Simulation summary

Formula & Case & Method & Work function (17.2 per nm²) [eV] & Mean Bader charge per adsorbate (17.2 per nm²) [e] & Work function (18.1 per nm²) [eV] & Mean Bader charge per adsorbate (18.1 per nm²) [e] \\
\hline
an adlayer of atomic F on Rh(100) & 1.16 nm² cell & rev-vdW-DF2 & 8.21 & -0.47 & 8.23 & -0.46 \\